Crystal  Symmetry  System  Theory  Calculated band gap [eV]
SnClF3  Cmcm  at 4 GPa  r2SCAN+D3(BJ)  2.70
monoclinic RuKO₃  P2₁/c, no. 14  (001) in-plane biaxial strain of -0.5%  B1WC  2.03